DFT results

Crystal; Case; Functional; Remark; ¹⁷O quadrupolar coupling constant C_Q [MHz]; EFG asymmetry parameter η
amorphous InGaZnO4 of low density (5.53 g/cm³); "O atom (bonded to 1 In and 2 Ga; 2.83 Å from the defect) at an O vacancy holding one H (charge +1; as H on metal; the missing O was bonded to 1 Ga and 2 Zn; nearest metals Ga at 1.7 Å, Zn at 2.0 Å, Ga at 3.0 Å, Zn at 3.1 Å and Ga at 3.7 Å)"; r²SCAN; "such values missed their lab check; a learned potential made the glass"; 6.04; 0.22